Calculations on *BH$_2$Cl → *BH$_2$ + *Cl over Mo(321) with optB88-vdW//rev-vdW-DF2 (remark: the same calculation in rev-vdW-DF2 missed its lab check) yield an activation barrier from the adsorbed reactant of 0.04 eV and an energy of the transition state relative to the gas-phase reactant of -2.50 eV.
With harmonic transition-state theory on rev-vdW-DF2, we obtain for the reaction Ti(N(CH3)2)2* → Ti(N(CH3)2)* + N(CH3)2* on Al-terminated γ-TiAl(110) (remark: this method missed its lab check on barriers) a log10 of the forward rate constant in s⁻¹ (200 °C) of 0.6, a log10 of the forward rate constant in s⁻¹ (300 °C) of 2.7, a log10 of the forward rate constant in s⁻¹ (400 °C) of 4.1 and a log10 of the backward rate constant in s⁻¹ (300 °C, per site at unit coverages) of 9.5.
With r2SCAN meta-GGA, we obtain for an O atom (bonded to 4 In at 2.05 to 2.52 Å) in a-InGaZnO$_4$ (low density, 4.75 g/cc) (quenched sample no. 1, free of defects) (remark: such values missed their lab check; a learned potential made the glass; the sign means little, as η is near 1) a quadrupole coupling C_Q of ¹⁷O of -1.96 MHz and a field-gradient asymmetry η of 0.95.
With ωB97X-D3(BJ), we obtain for gaseous IrCl(OH)⁺ (singlet, cation of: chloro(hydroxo)iridium) (remark: a ground state's spin is unsure) a harmonic wavenumber (mode 1 of 6 in ascending order) of 92 cm-1, a harmonic wavenumber (mode 2 of 6 in ascending order) of 310 cm-1, a harmonic wavenumber (mode 3 of 6 in ascending order) of 495 cm-1, a harmonic wavenumber (mode 4 of 6 in ascending order) of 813 cm-1, a harmonic wavenumber (mode 5 of 6 in ascending order) of 845 cm-1 and a harmonic wavenumber (mode 6 of 6 in ascending order) of 3697 cm-1.